Crystal; Space group; Method; Result
PdMnAs; P4/nmm; r2SCAN meta-GGA; net magnetic moment μ 1.35 Bohr magnetons per atom
Na5V3O8; P1; r2SCAN+rVV10; "largest local moment 1.32 Bohr magnetons; μ0M 0.28 T"
rhodium oxyhydroxide (RhO(OH)); Pmn2_1; r2SCAN meta-GGA; volume per atom 8.3 Å3/atom
Rb2LuInBr6; P21/c; r2SCAN+rVV10; volume per atom 35.8 Å3/atom
AcSCl; Pca21; HSE06 hybrid DFT; theoretical lowest direct bandgap 4.35 eV
Fe2NaOCl5; P1; r2SCAN+U; "largest local moment 3.65 Bohr magnetons; μ0M 0.00 T; energy gain of the FM state over the most stable alternative spin configuration -154 meV per magnetic atom"
Cr5O12; R32; r2SCAN+U; net magnetic moment μ 0.00 Bohr magnetons per atom
Cu2FeTi2; I4/mmm; r2SCAN meta-GGA; formation enthalpy -0.17 eV atom⁻¹
Pd3F10; C2/m; r2SCAN meta-GGA; "calculated density 4.61 g/cm³; decomposition energy (negative if stable) 51 meV per atom; cohesive energy 3.01 eV atom⁻¹; N(EF) 0.16 per eV per atom"
CdNi3H; Pm-3m; r2SCAN meta-GGA; formation enthalpy 0.04 eV atom⁻¹
CoSr2Si2O7; C2/c; r2SCAN+U; volume per atom 13.7 Å3/atom
Rb3Cu2Ge2Cl13; Cm; HSE06 hybrid DFT; theoretical lowest direct bandgap 0.87 eV